Computed values

Crystal & Functional & Cell parameter a [Å] & c-axis lattice parameter [Å] & Mass per unit volume [g/cm³] & Average nearest-neighbor distance [Å] & Shortest S–X distance (X in the first shell) [Å] & Longest S–neighbour distance in the first coordination sphere [Å] & experiment \\
\hline
1T-HfS2 & HSE06+D3 & 3.616 & 6.023 & 5.907 & 2.532 & 2.532 & 2.532 & a = 3.64, c = 5.84 Å (hexagonal), density 6.03 g/cm³ \\